Computed values

elemental silver [Fm-3m], Si diffusion by exchange with a vacancy, on Ag's site, paired with a vacancy of Ag / r²SCAN (remark: not checked against measurements) / migration energy for three-dimensional diffusion 0.42 eV / highest transition-state energy among the impurity hops, referenced to the ground-state impurity–vacancy complex 0.42 eV / Eb(solute–vacancy), with Eb > 0 for attraction 0.10 eV
diffusion of the pair of substitutional Cu and a vacancy on Si sites in bulk C11b WSi2 / PBEsol (remark: not checked against measurements) / migration energy barrier 0.65 eV
ZB indium(III) phosphide, interstitial Hf diffusion, path: the lowest for long-range travel, charge +4 / r²SCAN / Em 2.48 eV
iridium monosilicide [Pnma], Pd diffusion by exchange with a vacancy, on Si's site, paired with a vacancy of Si, axes b < a < c / PBEsol on r²SCAN geometries (remark: not checked against measurements; an upper bound; activation energies built on it missed their lab check) / migration energy along [010] 0.76 eV / Em (3D), upper bound 1.95 eV / highest transition-state energy among the impurity hops, referenced to the ground-state impurity–vacancy complex 0.16 eV